Calculated properties

With r2SCAN+rVV10+SOC, we obtain for Hf5BN4 in I4/m, No. 87 (at 3 GPa) a density of states within about 0.2 eV of the Fermi level of 0.240 states/eV per atom.
Calculations on indium(I) selenide in P-3m1, No. 164 ((11-20) plane strained biaxially by -0.5%) with LDA yield a density of states within about 0.2 eV of the Fermi level of 0.299 states/eV per atom, a mean Fermi velocity of 8.982 10⁵ m/s, an energy relative to the unstrained cell of 0.306 meV/atom and a mean in-plane stress, positive in tension of -0.425 GPa.
With HSE06, we obtain for Hf3ZrCN3 in Pmm2, No. 25 (remark: doubtful: the k-mesh, or the interpolation on it, may be too coarse) a density of states within about 0.2 eV of the Fermi level of 0.240 states/eV per atom.
Calculations on Ag4Sn in C2/m, No. 12 with HSE06 yield a density of states within about 0.2 eV of the Fermi level of 0.212 states/eV per atom.
Calculations on GaAlNAs in P3m1, No. 156 (at 3 GPa) with r2SCAN yield a density of states within about 0.2 eV of the Fermi level of 0.110 states/eV per atom, a Drude plasma energy (mean over directions) of 2.300 eV, a Drude plasma energy (in the basal plane) of 2.495 eV, a Drude plasma energy (along c) of 1.850 eV, a resistivity times mean free path, ρλ (mean over directions) of 50.97 10⁻¹⁶ Ω m² and a resistivity times mean free path, ρλ (in the basal plane) of 40.74 10⁻¹⁶ Ω m².
With LDA, we obtain for Ta2WAl3 in R-3m, No. 166 a density of states within about 0.2 eV of the Fermi level of 0.640 states/eV per atom.
With PBEsol, we obtain for BaAl4Ge2Si in P4/mmm, No. 123 a density of states within about 0.2 eV of the Fermi level of 0.381 states/eV per atom, a shear modulus (Hill average) of 14.70 GPa, a Young's modulus (Hill average) of 40.08 GPa, an elastic constant C11 of 71.72 GPa, an elastic constant C12 of 41.05 GPa and an elastic constant C13 of 37.03 GPa.
Calculations on Ga2B2AsBi3 in C2, No. 5 with LDA yield a density of states within about 0.2 eV of the Fermi level of 0.019 states/eV per atom.
Calculations on YWO4 in Cmmm (-2% biaxial strain in the (001) plane) with HSE06 yield a density of states within about 0.2 eV of the Fermi level of 0.360 states/eV per atom, an energy relative to the unstrained cell of 8.332 meV/atom and a mean in-plane stress, positive in tension of -5.053 GPa.
With HSE06, we obtain for RhCu in P4/nmm a density of states within about 0.2 eV of the Fermi level of 0.526 states/eV per atom and a mean Fermi velocity of 4.557 10⁵ m/s.
With HSE06, we obtain for Ti4NiZn in P4/mmm a density of states within about 0.2 eV of the Fermi level of 0.486 states/eV per atom.
Calculations on Ga3AlN3As in Pm, No. 6 (fixed In3AlN3As cell) with LDA yield a density of states within about 0.2 eV of the Fermi level of 0.095 states/eV per atom.